Computed values

When the reaction Cu(dmap)2* → Cu(CH3N(CH3)CH2C(CH3)O)(dmap)* + H* on Al-terminated θ-CuAl2(001) precovered with 3.8 CH3 per nm² (1.83 nm² cell, dmap: 1-dimethylamino-2-propoxide) is calculated with RPBE//rev-vdW-DF2 (remark: the barrier may be too high, as the path starts above the reactants' lowest state; the surface itself rearranges; the layer rearranges into a higher form than its reference, and a lower one may exist; the search may have missed a lower arrangement of the layer), the transition-state energy relative to the gas-phase reactant is 0.13 eV.